Li2BaU2S7 in I4/mmm by r²SCAN => energy above hull 41 meV/atom, cohesive energy 4.79 eV/atom, density 4.88 g/cm³, formation energy with spin-orbit coupling -1.738 eV/atom
Zr3Fe2 in P4/mmm by r²SCAN => electrons per atom (filled shells, Zr 4d) 3.2, band centre from the Fermi level (filled shells, Zr 4d) -1.79 eV, electrons per atom (filled shells, Fe 3d) 6.9, band centre from the Fermi level (filled shells, Fe 3d) -1.59 eV
CrF3·2H2O in P2_1/c by r²SCAN+U+rVV10 => magnetic moment 0.00 μB/atom
CuNiFe2Cr8S16 in R3m by r²SCAN => bulk modulus 94 GPa
Rb3Er3PuS8 in R-3m by r²SCAN+rVV10 (remark: 4f levels left out) => calculated band gap 0.83 eV
Rb2GeS3 in C2/m by r²SCAN+rVV10 => gap slope with pressure -2.2 meV/GPa, calculated gap slope with log volume 0.04 eV, calculated least direct gap slope with log volume -0.35 eV, hydrostatic bulk modulus 19.6 GPa
PSe in C2/m by r²SCAN+rVV10 => calculated band gap 0.85 eV
Mn4ZnC2P in P-6m2 by r²SCAN => resistivity times mean free path along worst axis 54.6 ×10⁻¹⁶ Ω m², spin polarisation of current 29 %